Calculated properties

| compound | case | theory | result |
|---|---|---|---|
| first intermediate in the aqueous cleavage of the Si-Si bond of SiH2(SiH3)-SiH3 (a cluster model of silicon) by NH2O⁻ | 3 further explicit waters, etchant at 1 mol/L, associative path; at this point: adduct | B3LYP-D4/C-PCM | Si–Si(leaving group) distance 2.350 angstrom; interatomic distance between Si and O in the new bond 1.941 angstrom; angle subtended at the central atom by the added group and the leaving group 94 degrees |
| first intermediate in the aqueous cleavage of the Si-Si bond of Si(OSiH3)(SiH3)(OH)-SiH3 (a cluster model of silicon with oxygen) by water | 3 further explicit waters, in pure water, associative path; at this point: adduct | B3LYP-D4/C-PCM | Si–Si(leaving group) distance 2.358 angstrom |
| second intermediate in the aqueous oxidation of the Si-Si bond of Si(OH)3-SiH2OH (a cluster model of silicon) by HO2⁻ | 3 further explicit waters, etchant at 1 mol/L, multistep oxidation; at this point: adduct | B3LYP-D4/C-PCM | Si–Si(leaving group) distance 2.365 angstrom |
| the second transition state in the aqueous cleavage of the Si-Si bond of Si(SiH3)(CH3)(OH)-SiH3 (a cluster model of silicon with carbon) by HF2⁻ | 3 further explicit waters, etchant at 1 mol/L, associative path; at this point: Si-Si breaks | B3LYP-D4/C-PCM | Si–Si(leaving group) distance 3.226 angstrom; imag. freq. (abs. value) 77 cm-1 |